DFT results

DFT-PBEsol run on MgCd3SSe3 (Cm) finished: hole effective mass m_h* harmonically averaged over directions = 0.287 m_e, Voigt–Reuss–Hill shear modulus = 15.20 GPa, aggregate Young's modulus Y (VRH) = 41.59 GPa, Poisson's ratio (Voigt–Reuss–Hill average) = 0.368, polycrystalline longitudinal elastic wave velocity v_l = 3.856 km/s
vdW-DF-cx run on RuCoP2 (P21/m, No. 11), neutral P-on-Ru antisite (PRu), 32-atom cell finished: density of states within about 0.4 eV of the Fermi energy = 0.490 states/eV per atom
DFT-PBEsol run on KMg2Zn2Bi3 (R-3m) finished: V/N = 29.7 A^3/atom
DFT (r2SCAN) run on PdCoGe2Si2 (R3m, No. 160) finished: unit-cell edge length a = 3.954 angstrom, lattice constant c = 20.13 angstrom
DFT-PBEsol run on PtCoF6 (P-31c, No. 163), Cr substituting for Co (CrCo), 25% Cr finished: net spin magnetisation per cell = 11 Bohr magnetons, largest single-site spin moment (m_max) = 2.543 Bohr magnetons
hybrid DFT (HSE06) run on ScTaRuIr (F-43m) finished: density of states within about 0.4 eV of the Fermi energy = 0.655 states/eV per atom
DFT (r2SCAN) run on Sc2SbSe (Pnma, No. 62), (100)-oriented surface, 13.5 Å film finished: E_surf = 1.23 J m⁻²
DFT (LDA) run on Mg5Zn3O8 (P2/m), Li substituting for Mg (site 2 of 3), 1 in 10 (remark: doubtful) finished: net spin magnetisation per cell = 0.453 Bohr magnetons, largest single-site spin moment (m_max) = 0.058 Bohr magnetons
DFT-PBEsol run on Al8Cu4Dy (C2/m, No. 12) finished: unit-cell edge length a = 10.12 angstrom, lattice parameter b = 8.714 angstrom, lattice constant c = 5.084 angstrom
hybrid DFT (HSE06) run on Al6Cu2CoRh (P3m1, No. 156), Hg substituting for Al (HgAl) (next to 6 Al, 1 Co, 1 Cu and 3 Rh), 1 in 18 finished: density of states within about 0.4 eV of the Fermi energy = 0.269 states/eV per atom
DFT-PBEsol run on In5Au3Sb (Imm2, No. 44), (100)-oriented surface, 9.3 Å film finished: density of states within about 0.2 eV of the Fermi energy = 0.416 states/eV per atom
mBEEF run on HfAuIn (Cmcm), (001) surface, 8.4 Å film finished: density of states within about 0.2 eV of the Fermi energy = 0.514 states/eV per atom
DFT (r2SCAN) run on Sn3Se4 (C2/m), (110) surface, 7.6 Å film finished: EA = 4.54 eV
hybrid DFT (HSE06) run on HoNa3Cl6 (P21/c, No. 14), (001)-oriented surface, 10.1 Å film finished: largest single-site spin moment (m_max) = 3.936 Bohr magnetons
r2SCAN+D3(BJ) run on TiY5N6 (C2/m, No. 12), P substituting for N (PN) (site 1 of 2), 1 in 18 (remark: doubtful: it includes the strain energy of another functional's geometry) finished: substitution energy = 2.39 eV
hybrid DFT (HSE06) run on Y2RuIn3 (P63/mmc), (10-10) surface, 15.0 Å film (remark: doubtful: it includes the strain energy of another functional's geometry) finished: E_surf = 1.08 J m⁻²